Simulation summary

Within DFT (r2SCAN), the (001) surface of DyRhIn5 (space group P4/mmm) (ending in 2 In over Rh) is found to have an E_vac − E_F of 4.10 eV. Ca on Hf's site next to Mg on Hf's site in monoclinic HfO2 (space group P21/c) was studied in hybrid DFT (HSE06) (remark: the host may rearrange around Ca_Hf–Mg_Hf(0)), where its μ_spin(q = 0) equals 0 μ_B.